## KOsOBr4 (space group No. 12), -2.4% strain along [001], no Poisson relaxation
r²SCAN+D3(BJ) results
mean density of states in a window of roughly ±0.2 eV centred on E_F: 0.841 states/eV per atom
strain energy per atom: 1.938 meV/atom
applied uniaxial stress (σ > 0 for tension): -0.971 GPa

## Fe2PtPd3Ni2 (space group No. 47)
PET-OMat-S (machine-learned potential) results
remark: without LO-TO splitting
ω_max(Γ): 223 cm⁻¹

## W3TaS6Se2 (space group No. 156)
GFN1-xTB (tight binding) results
remark: without LO-TO splitting
ω_max(Γ): 440 cm⁻¹

## NbCr2Se5S (space group No. 8), +0.5% uniaxial strain parallel to [010]
HSE results
largest atomic spin magnetic moment: 3.036 Bohr magnetons

## ordered TiIn0.5Al0.5 (space group No. 123)
HSE results
remark: without LO-TO splitting
ω_max(Γ): 317 cm⁻¹

## K4PtP2 (space group R-3m)
PET-OMat-S (machine-learned potential) results
formation energy from the elements: -0.41 eV atom⁻¹

## CsLaCdSe3 (space group No. 63)
GGA-PBEsol results
transverse acoustic velocity v_T in polycrystalline form: 1.424 km/s
Debye temperature from elastic constants: 147.5 K

## C3I3N3 (space group No. 167), pressurized to 3 GPa
LDA results
harmonic average of the effective mass of holes over crystal directions: 1.415 m0